{"compound": "HfTiZrNi₄Sb₄", "space_group": "I4̄", "method": "PET-OMat-S (machine-learned potential)", "volume per atom [A^3/atom]": 19.7}
{"compound": "ordered Mg₀.₄Cd₀.₂Zn₀.₄S", "space_group": "I4̄m2", "method": "PBEsol", "volume per atom [A^3/atom]": 21.6}
{"compound": "InGa₂BSb₃P", "space_group": "Cm", "system": "biaxial ε∥ = -1%, (010) plane", "method": "r2SCAN+D3(BJ)-ATM", "strain energy per atom [meV per atom]": 2.027, "mean in-plane stress σ∥ (positive = tensile) [GPa]": -1.306}
{"compound": "ordered CdSnAsP₀.₅Sb₀.₅", "space_group": "C2", "method": "PBEsol", "speed of sound (shear waves, polycrystal) [km/s]": 2.045, "Debye temperature ΘD from the average sound velocity [K]": 222.6}
{"compound": "Hf₂TaSe₄Te₂", "space_group": "P3m1", "system": "+0.5% axial strain in the [11̄00] direction", "method": "r2SCAN+D3(BJ)", "volume per atom [A^3/atom]": 25.9}
{"compound": "RbLiSe", "space_group": "P4/nmm", "method": "PBEsol", "enthalpy of formation [eV per atom]": -1.20}
{"compound": "Pb₂TeSe₄S₂", "space_group": "C2", "method": "r2SCAN+rVV10", "crystallographic density Dx [g cm⁻³]": 6.455, "nearest-neighbor distance averaged over all atoms [Å]": 2.550, "a [Å]": 7.341, "cell length b [Å]": 12.24, "unit-cell parameter c [Å]": 5.320, "angle between the a and c axes of the conventional cell [degrees]": 97.03}
{"compound": "VIr", "space_group": "Pmma", "method": "r²SCAN", "crystallographic density Dx [g cm⁻³]": 14.78, "nearest-neighbor distance averaged over all atoms [Å]": 2.618, "a [Å]": 4.316, "cell length b [Å]": 2.733, "unit-cell parameter c [Å]": 4.633, "⟨dNN⟩ (V site, 12-fold coordination) [Å]": 2.685}
{"compound": "BiTaO₄ (bismuth tantalate)", "space_group": "I4₁/amd", "method": "r²SCAN", "enthalpy of formation [eV per atom]": -2.27}
{"compound": "Ba₂BiTaO₆", "space_group": "C2/m", "system": "biaxial ε∥ = +1%, (100) plane", "method": "PBEsol", "low-frequency dielectric constant": 123.3}
{"compound": "ordered Cd₀.₅Zn₀.₅S₀.₇₅Se₀.₂₅", "space_group": "Pm", "system": "lattice fixed to that of Mg₂Zn₂S₃Se", "method": "AM05", "calculated lowest direct bandgap [eV]": 1.482}
{"compound": "3R-NbS2", "space_group": "R3m", "system": "+3% shear strain between [11-20] and [0001]", "method": "PBEsol+DMFT", "maximum long-time d-shell magnetic moment in the paramagnetic phase [Bohr magnetons]": 0.252, "max. instantaneous d moment [Bohr magnetons]": 1.690, "mass enhancement m*/m": 1.185}
{"compound": "V₄SiC₂S", "space_group": "P6̄m2", "method": "PBEsol", "remark": "without LO-TO splitting", "highest phonon wavenumber at q = 0 (without LO–TO splitting) [1/cm]": 682}
{"compound": "ZrVMo", "space_group": "Imma", "method": "optB88-vdW", "calculated band gap [eV]": 0.00}
{"compound": "ordered Mg₀.₇₅Zn₀.₂₅Pt", "space_group": "I4/mmm", "method": "PBEsol", "enthalpy of formation [eV per atom]": -0.76}
{"compound": "Na₃AgBr₃I", "space_group": "Pm3̄m", "method": "HSE06", "calculated band gap [eV]": 2.79}